Calculated properties

At the DFT (LDA) level, D019 yttrium trialuminide in P63/mmc shows a lowest zone-center optical phonon frequency (negative if imaginary) of 131.8 1/cm.
When LaGa2 (P6/mmm) is measured, a = 4.32, c = 4.4 Å (AlB2 type). According to DFT-PBEsol, LaGa2 in P6/mmm has an a of 4.274 Å, a c-axis length of 4.378 Å, a calculated density of 6.675 g/cc and a mean distance to the closest neighbouring atom of 2.744 Å.